First-principles data

MVS predicts that monoclinic KOsOCl₄ [#12] (under uniaxial strain of +1.6% in the [010] direction) (remark: doubtful: the k-mesh, or the interpolation on it, may be too coarse) has a largest on-site spin moment of 0.682 μB. DFT-HSE06 gives BaFePdP2 [F222] an average volume per atom of 20.4 Å³ per atom. DFT-PBEsol gives orthorhombic Ni₈Al₂P [#71] an E_form of -0.45 eV/atom. mBJ gives MgMnMo2O8 [P2] a calculated band gap of 1.41 eV. DFT-r2SCAN predicts that tetragonal SrEuAg₄Sn₄ [#99] has a spin polarization near the Fermi level of 39.92 % and a largest on-site spin moment of 6.519 μB. DFT-HSE06 predicts that hexagonal ScAuAl [#190] (under biaxial strain of -0.8% in the (10-10) plane) has an average volume per atom of 18.3 Å³ per atom. CHGNet 0.3.0 (machine-learned potential) gives PdCu2 [C2/m] (at 16 GPa) an average volume per atom of 12.0 Å³ per atom. DFT-r2SCAN gives rhombohedral ordered Ba₀.₅Sr₀.₅F [#166] (in the BaCaF₂ lattice) a mean nearest-neighbour (NN) spacing of 2.445 Å and an average of the 2 shortest interatomic distances from the Sr site of 2.376 Å.